First-principles data

At the WC level, rhombohedral Pb3Zn2Te5 (R-3m) shows a theoretical Eg of 0.00 eV.
According to WC, tetragonal VIrCoGe (P4mm) has a density of states within about 0.2 eV of the Fermi energy of 1.328 states/eV per atom and a mean magnitude of the group velocity on the Fermi surface of 1.992 10⁵ m/s.
At the LDA level, tetragonal Li5PSe (P4/mmm) (on the lattice of Li5PS) shows an average electron effective mass of 0.49 m_0.
At the EAM (force field) level, tetragonal Zr3Fe2Au (P4/mmm) shows a lowest zone-centre optic mode frequency (negative when imaginary) of 65.10 cm⁻¹.